Computed values

rock-salt GaTe (Fm-3m) by PBE+D3(BJ) → E_f -0.3 eV atom⁻¹ [lab value: GaTe (C2/m): formation enthalpy = -78.8 kJ/mol (298 K, calorimetry)]
VAlTe4 (No. 187) by PBE+D3(BJ) → E_f -0.2 eV atom⁻¹
NbMn2YO6 (No. 14) by PBE+U → E_f -2.9 eV atom⁻¹
Mg2PtHg (P63/mmc) by DFT-PBE (remark: doubtful: it includes the strain energy of another functional's geometry) → E_f -0.4 eV atom⁻¹